First-principles data

Ag6 Au2 In3 Pd1 in P3m1, #156, in the PdNi6Au2In3 lattice by r2SCAN → electronic density of states near the Fermi level (within about 0.4 eV) 0.234 states/eV per atom
Cu2 Fe1 Ni9 in P4/mmm, #123 by WC → magnetic moment 0.61 μB per atom